{"compound": "clean (100)-oriented MgO surface", "system": "surface Mg atom (bonded to 4 O, and to 2 F of the adsorbate; 0.2 Å above the adsorbate-free surface's top heavy atom) beside reacted CF2 (split into CO (with O from the slab, on Mg) and 2 × F (on Mg)), coverage 0.71 per nm²", "method": "r²SCAN ΔSCF on r²SCAN+rVV10 geometries", "remark": "its lab check passed, but had no case like this; its calibration, in a metal, may not carry over; other products may be lower", "Mg 2p3/2 core-level binding energy (CLBE, from the surface's pre-adsorption vacuum level, aligned to one measured peak) [eV]": 53.61}